According to HSE06, Ta6AlSn in Pm-3 (remark: doubtful: it includes the strain energy of another functional's geometry) has a ΔH_f of -0.13 eV/atom. At the optB86b-vdW level, Zn₂P in C2/m shows an electronic density of states near the Fermi level (within about 0.4 eV) of 0.291 states/eV per atom. At the PBEsol+SOC level, TiMoSi3C5 in P3m1 shows an electronic density of states near the Fermi level (within about 0.2 eV) of 0.329 states/eV per atom. At the MS0 level, Zr₃Te in Pm3̄m shows an electronic density of states near the Fermi level (within about 0.2 eV) of 1.149 states/eV per atom. At the r²SCAN level, ScGaAl₂N₄ in P3m1 (uniaxially strained by +0.5% along [0001]) shows a length of lattice vector a of 3.211 Å, a length of lattice vector c of 10.44 Å, a D_calc of 4.003 g/cm3, an average nearest-neighbor distance of 1.933 Å, a minimum distance from Al to its nearest neighbors of 1.901 Å and a d_max from Al to its first coordination shell of 1.940 Å. At the LDA level, GaAl4P2As3 in I-4m2 (remark: doubtful) shows an effective mass of electrons of 0.36 m_e. At the PBEsol level, La₃As₂O in Immm shows an elastic-constant Debye temperature T_D of 286.1 K. At the r²SCAN level, Mg₂Hg₂SeTe₃ in P3m1 shows a D_calc of 5.707 g/cm3, an average nearest-neighbor distance of 2.756 Å, a length of lattice vector a of 4.544 Å, a length of lattice vector c of 14.83 Å and a mean distance between the magnesium site and the 4 closest atoms of 2.790 Å. According to optB88-vdW, CaCo₂SiSb in I4mm has a computed band-gap energy of 0.00 eV. At the WC level, Mg₂WPt₃ in P4/mmm shows a cell volume per atom of 15.4 Å³ per atom. At the GAM level, LaAg₂Zn₂ in Fmmm (remark: doubtful: it relaxed to a cell whose proportions differ from the given one's by over 8%) shows a cell volume per atom of 22.7 Å³ per atom. At the PET-MAD-S 1.6 (machine-learned potential) level, MgPtTe in F-43m shows a ΔH_f of -0.73 eV/atom. According to PBEsol, Sn₃Pb₂Si₃ in Amm2 (pressurized to 1 GPa) has a lowest zone-centre optic mode frequency (negative when imaginary) of 11.58 cm⁻¹. According to PET-OMat-S (machine-learned potential), ScRh₂Ag in P4/mmm has an elastic stiffness c44 of 76.33 GPa, a Poisson's ratio (Hill) of 0.324, an isotropic aggregate V_P of 4.851 km/s, a polycrystalline shear wave velocity of 2.474 km/s and an elastic-constant Debye temperature T_D of 327.2 K. At the r²SCAN level, Pt₂IBr₃ in P1 (-1% equibiaxial strain in (001)) shows a static k value of 6.8. At the r2SCAN0 level, Al₆N₅As in P31m shows a computed band-gap energy of 5.04 eV.